Within PBEsol (partly with r²SCAN force constants) + T-matrix and Boltzmann transport, the S(Si) defect in c-Si (uncharged defects, concentration 1×10^20 cm^-3) (remark: the same calculation in r2SCAN missed its lab check; rough, as its electronic state depends on the k-points; the force constants are rough; sensitive to a small gap between the defect's levels) is found to have a lattice thermal conductivity suppression (1 − κL/κL,0) at 300 K of 58 % and a defect contribution to the thermal resistivity at 300 K of 10 m K/kW.

The Ni(i) defect in c-In2O3 (charge state +2, 2 unpaired electrons, free-carrier scattering neglected, defect concentration 1 × 10²⁰ cm⁻³) was studied in PBEsol (partly with r²SCAN force constants) + T-matrix and Boltzmann transport (remark: the same calculation in r2SCAN missed its lab check on dopants that give free carriers; the defect's scattering is probably a little low; leaves out scattering by the defect's spin or reorientation), where its lattice thermal conductivity suppression (1 − κL/κL,0) at 300 K equals 18 % and its defect contribution to the thermal resistivity at 300 K equals 17 m K/kW.